Simulation summary

a-TiO2 (4.1 OH/nm²), reaction [C5H5N]H* + Hf(NMe2)4 → [C5H5N]Hf(NMe2)3* + HNMe2 (Hf(NMe2)4 = tetrakis(dimethylamido)hafnium) at a full inhibitor layer of pyridine (bound by pyridine + H* → C5H6N*; 1.4 per nm²), cell footprint 1.46 nm²
functional: r2SCAN+rVV10
remark: one patch of a glass that a learned potential made; the reference layer relaxed to a lower form
reacting H-N distance at the transition state (shorter of two): 1.03 Å
reacting H-N distance at the transition state (longer of two): 1.99 Å
reacting Hf-N distance at the transition state (shorter of two): 2.36 Å
reacting Hf-N distance at the transition state (longer of two): 3.22 Å

clean W(110), reaction [C6H5N]H* + Ta(NMe2)5 → [C6H5N]Ta(NMe2)4* + HNMe2 (Ta(NMe2)5 = pentakis(dimethylamido)tantalum) at a full inhibitor layer of aniline (bound by aniline → C6H6N* + ½ H2; 2.0 per nm²), cell footprint 1.48 nm²
functional: r2SCAN+rVV10
remark: an unconfirmed saddle
reacting H-N distance at the transition state (shorter of two): 1.20 Å
reacting H-N distance at the transition state (longer of two): 1.45 Å
reacting Ta-N distance at the transition state (shorter of two): 2.21 Å
reacting Ta-N distance at the transition state (longer of two): 3.86 Å

Cu2O(100) slab with 5.6 bridge-bonded OH per nm² (native Cu oxide model), reaction O-H* + Hf(NMe2)4 → O-Hf(NMe2)3* + HNMe2 (Hf(NMe2)4 = tetrakis(dimethylamido)hafnium) at a full inhibitor layer of ethanol (bound by EtOH + OH* → C2H5O* + H2O; 5.6 per nm²), less one molecule per cell,, cell footprint 1.43 nm²
functional: r2SCAN+rVV10
reacting H-N distance at the transition state: 1.11 Å
reacting Hf-O distance at the transition state: 3.00 Å
reacting O-H distance at the transition state: 1.45 Å
reacting Hf-N distance at the transition state: 2.20 Å

a-HfO2 (6.7 OH/nm²), reaction O-H* + HfCp(NMe2)3 → O-Hf(C5H5)(NMe2)2* + HNMe2 (HfCp(NMe2)3 = (cyclopentadienyl)tris(dimethylamido)hafnium) at a full inhibitor layer of butylamine (bound by BuNH2 + OH* → C4H10N* + H2O; 4.2 per nm²), less one molecule per cell,, cell footprint 1.19 nm²
functional: r2SCAN+rVV10
remark: a surface atom is drawn up, over an unknown barrier; one patch of a glass that a learned potential made
reacting H-N distance at the transition state: 1.54 Å
reacting Hf-O distance at the transition state: 2.24 Å
reacting O-H distance at the transition state: 1.09 Å
reacting Hf-N distance at the transition state: 2.24 Å

amorphous Si3N4 with 4.3×10¹⁴ cm⁻² NH2 and 4.3×10¹⁴ cm⁻² NH, reaction [C4H10O3Si]H* + HfCp(NMe2)3 → [C4H10O3Si]Hf(C5H5)(NMe2)2* + HNMe2 (HfCp(NMe2)3 = (cyclopentadienyl)tris(dimethylamido)hafnium) at a full inhibitor layer of butyltrihydroxysilane (bound by Si(nBu)(OH)3 + NH2* → SiC4H11O3* + NH3; 3.4 per nm²), cell footprint 1.16 nm²
functional: r2SCAN+rVV10
remark: an unconfirmed saddle; one patch of a glass that a learned potential made; the slab has a lower form
reacting H-N distance at the transition state: 1.13 Å
reacting Hf-O distance at the transition state: 2.96 Å
reacting O-H distance at the transition state: 1.32 Å
reacting Hf-N distance at the transition state: 2.21 Å

hydroxylated m-ZrO2(-111) with 4.5 bridging OH/nm², reaction O-H* + Hf(NMe2)4 → O-Hf(NMe2)3* + HNMe2 (Hf(NMe2)4 = tetrakis(dimethylamido)hafnium) at a full inhibitor layer of butanal (bound by butanal + H* → C4H9O*; 3.0 per nm²), less one molecule per cell,, cell footprint 1.33 nm²
functional: r2SCAN+rVV10
remark: an unconfirmed saddle
reacting H-N distance at the transition state: 1.37 Å
reacting Hf-O distance at the transition state: 2.21 Å
reacting O-H distance at the transition state: 1.15 Å
reacting Hf-N distance at the transition state: 2.21 Å

bare TiN(100) surface, reaction RuCp2 → C10H9Ru* + H* (by C-H scission, with the H going to the surface's N; RuCp2 = bis(cyclopentadienyl)ruthenium) at a full inhibitor layer of aniline (bound by aniline → C6H6N* + ½ H2; 4.5 per nm²), less one molecule per cell,, cell footprint 1.78 nm²
functional: r2SCAN+rVV10
reacting H-N distance at the transition state: 1.23 Å
reacting C-H distance at the transition state: 1.54 Å
reacting C-Ti distance at the transition state: 2.27 Å

disordered RuO2 layer on Ru(0001), with 3.8 OH per nm² (a model of ruthenium's native oxide), reaction O-H* + Hf(NMe2)4 → O-Hf(NMe2)3* + HNMe2 (Hf(NMe2)4 = tetrakis(dimethylamido)hafnium) at a full inhibitor layer of (dimethylamino)trimethylsilane (bound by SiMe3(NMe2) + H* → SiC3H9* + C2H7N; 2.5 per nm²), less one molecule per cell,, 1.57 nm² cell
functional: r2SCAN+rVV10
remark: one patch of a glass that a learned potential made
reacting H-N distance at the transition state: 1.34 Å
reacting Hf-O distance at the transition state: 2.10 Å
reacting O-H distance at the transition state: 1.19 Å
reacting Hf-N distance at the transition state: 2.35 Å